TASK predicts that C₇H₉NO₂S in P1, #1 has a theoretical bandgap of 4.87 eV. rMS-RPBEl predicts that Pt₄Al₅Ge in Cmmm, #65 has a theoretical bandgap of 0.00 eV. GGA-PBEsol gives Zr₃Mo₃Ge₂Si in P6̄2m, #189 a theoretical bandgap of 0.00 eV. HSE06+D3(BJ) predicts that TiPtTe₄ in P3̄m1, #164 has a theoretical bandgap of 0.00 eV. MN12-SX predicts that CrIrTe in Cmcm, #63 has a theoretical bandgap of 0.00 eV. HSE06+D3 gives C4H12Br4FeAs in F-43m (at 2 GPa) a theoretical bandgap of 2.94 eV. HSE06 hybrid DFT gives PdGe₂ in Cmce, #64 (in the CoGe₂ lattice) a theoretical bandgap of 0.00 eV. GGA-PBEsol predicts that RbAg₃Br₆ in Cmmm, #65 (in the RbAg₃Cl₆ lattice) has a theoretical bandgap of 0.00 eV. HISS+SOC gives Ba2YLuAu2Te6 in C2/m a theoretical bandgap of 1.09 eV. r2SCAN meta-GGA predicts that NaLi₂CrO₄ in I4̄2m, #121 (at a pressure of 10 GPa) has a theoretical bandgap of 0.00 eV. PBEsol+D3(BJ) gives Bi₃InS₆ in R3̄m, #166 (ordered R3̄m structure with 17% unlike-atom pairs) a theoretical bandgap of 0.80 eV. HSE06 hybrid DFT gives Hf₂NbMo₃ in R3̄m, #166 a theoretical bandgap of 0.00 eV. HSEsol gives BaHfP₂ in P4/nmm, #129 a theoretical bandgap of 0.00 eV. GGA-PBEsol gives CuCo4NiGa2 in R-3m a theoretical bandgap of 0.00 eV. mBJ gives geikielite (MgTiO₃) in R3̄, #148 a theoretical bandgap of 4.65 eV. In the lab, it shows a band gap of 3.7 eV (298 K). SCAN gives Sc2O in P63mc a theoretical bandgap of 0.00 eV. GGA-PBEsol gives YRu₂AsP in I4mm, #107 a theoretical bandgap of 0.00 eV. GAM gives GaAl₃P₄ in Pmm2, #25 ((100) plane strained biaxially by -1.5%) a theoretical bandgap of 1.98 eV. MS0 gives CClP in I4mm (at 1.5 GPa) a theoretical bandgap of 3.16 eV. r2SCAN meta-GGA predicts that Y₃AlO₆ in R3, #146 (at a pressure of 3 GPa) has a theoretical bandgap of 5.28 eV. DFT-LDA gives Pb3ZnS2Se2 in P3m1 a theoretical bandgap of 0.93 eV. HSE06 hybrid DFT gives In₂PbMgCl₆ in R3̄, #148 a theoretical bandgap of 3.62 eV. r²SCAN+D3(BJ) gives CCl₃F₃Si in C2/m, #12 a theoretical bandgap of 6.84 eV. M06-HF predicts that CuAg₃Hg₂Si₂S₈ in P1, #1 has a theoretical bandgap of 6.99 eV. LDA (VWN) predicts that Mg₂ZnCdO₄ in C2/m, #12 has a theoretical bandgap of 1.87 eV. WC gives Ba₂SrScO₆ in Fm3̄m, #225 a theoretical bandgap of 0.00 eV. TASK gives AuRhGeS4 in Imma (-0.75% biaxial strain in the (100) plane) a theoretical bandgap of 0.88 eV. GGA-PBEsol gives NbCu₂ in Fd3̄m, #227 a theoretical bandgap of 0.00 eV. rev-vdW-DF2 gives HgMoF₆ in R3̄m, #166 a theoretical bandgap of 0.55 eV. PBEsol+D3 gives BeSe2 in P63/mmc (at 2 GPa) a theoretical bandgap of 0.00 eV. HSE06 hybrid DFT gives Pb₂FeMoO₆ in I4/m, #87 (remark: doubtful) a theoretical bandgap of 0.00 eV. rVV10 predicts that SbO₂IF₈ in P2₁/c, #14 (at a pressure of 4 GPa) has a theoretical bandgap of 1.91 eV.